Simulation summary

Crystal; Space group; System; Method; Remark; Result
sapphire (alumina); -; Ir_i, spin state with total moment 0 μB for defect charge +3 and 1 μB for defect charge +2, metastable form of the defect at charge +3; r²SCAN; "the same atoms are lower as another defect; the carrier changes its orbital on the way; such barriers missed their lab check, and real ones can be far lower"; "Marcus barrier for electron capture in charge state +3 0.51 eV; ΔE_b for hole capture, q = +2 (classical, from potential energy curves along the configuration coordinate) 0.35 eV; Marcus barrier for hole capture in charge state +2 0.28 eV"
4H-silicon carbide; -; Ta_i, total spin moment of 1 μB in the +2 charge state and 0 μB in the +1 charge state; DD-r2SCAN; such barriers missed their lab check, and real ones can be far lower; "Marcus barrier for electron capture in charge state +2 1.40 eV; Marcus barrier for hole capture in charge state +1 1.61 eV"
InGaZnO4 (IGZO); P2/m, #10; vanadium replacing gallium, no cation disorder, net spin moment per supercell 0 μB in charge state +2 and 1 μB in charge state +1; HISS; such barriers missed their lab check, and real ones can be far lower; "Marcus barrier for electron capture in charge state +2 0.26 eV; ΔE_b for hole capture, q = +1 (classical, from potential energy curves along the configuration coordinate) 0.02 eV; Marcus barrier for hole capture in charge state +1 0.01 eV"
c-silicon; -; Ca_i, total spin moment of 0 μB in the +2 charge state and 1 μB in the +1 charge state; HSE; such barriers missed their lab check, and real ones can be far lower; Marcus barrier for electron capture in charge state +2 0.63 eV
monoclinic HfO2; P21/c; interstitial C, net spin 0 μB at charge +2 and 1 μB at charge +1; HISS; such barriers missed their lab check, and real ones can be far lower; Marcus barrier for electron capture in charge state +2 0.10 eV
β-silicon nitride; -; N_Si, total spin moment of 1 μB in the +2 charge state and 0 μB in the +1 charge state; HISS; "a lower electronic state was found; other motions may carry the capture; one vibration describes it poorly; from an extrapolated curve; such barriers missed their lab check, and real ones can be far lower"; Marcus barrier for electron capture in charge state +2 1.76 eV
wurtzite gallium nitride; -; W_i, spin state with total moment 0 μB for defect charge +4 and 1 μB for defect charge +3, metastable form of the defect at charge +3; DD-r2SCAN; "the carrier changes its orbital on the way; such barriers missed their lab check, and real ones can be far lower"; "Marcus barrier for electron capture in charge state +4 0.38 eV; ΔE_b for hole capture, q = +3 (classical, from potential energy curves along the configuration coordinate) 0.14 eV; Marcus barrier for hole capture in charge state +3 0.09 eV"
α-quartz silica; -; nearest-neighbor Sn_Si–Vac_O pair, total spin moment of 0 μB in the 0 charge state and 1 μB in the -1 charge state; DD-r2SCAN; such barriers missed their lab check, and real ones can be far lower; Marcus barrier for electron capture in charge state 0 0.03 eV
beta-gallium sesquioxide; -; technetium substitutional on gallium, on the Ga site with 6 O neighbours at a mean 2.00 Å, net spin 2 μB at charge +2 and 3 μB at charge +1; DD-r2SCAN; "the host also self-traps holes; such barriers missed their lab check, and real ones can be far lower"; Marcus barrier for hole capture in charge state +1 0.01 eV
hexagonal La2O3; P-3m1; Mn on La's site, net spin 3 μB at charge +1 and 4 μB at charge 0, in a metastable form at charge 0; r²SCAN; "one charge is never the lowest (negative U); such barriers missed their lab check, and real ones can be far lower"; Marcus barrier for electron capture in charge state +1 0.35 eV
cubic indium phosphide; F-43m, #216; Vac_P, total spin moment of 1 μB in the +2 charge state and 0 μB in the +1 charge state; DD-r2SCAN; "one charge is never the lowest (negative U); one vibration describes it poorly; from an extrapolated curve; such barriers missed their lab check, and real ones can be far lower"; Marcus barrier for hole capture in charge state +1 0.12 eV
zinc blende SiGe; -; B_i, ordered compound, not a random alloy, M_tot(q = 0) = 1 μB, M_tot(q = -1) = 0 μB, q = -1 in a local, not global, energy minimum; HSE; "one charge is never the lowest (negative U); a lower electronic state was found; other motions may carry the capture; such barriers missed their lab check, and real ones can be far lower"; Marcus barrier for hole capture in charge state -1 0.37 eV
wurtzite aluminum nitride; -; C_i, spin state with total moment 0 μB for defect charge +2 and 1 μB for defect charge +1, metastable form of the defect at charge +2; DD-r2SCAN; "the carrier changes its orbital on the way; one vibration describes it poorly; such barriers missed their lab check, and real ones can be far lower"; Marcus barrier for hole capture in charge state +1 0.17 eV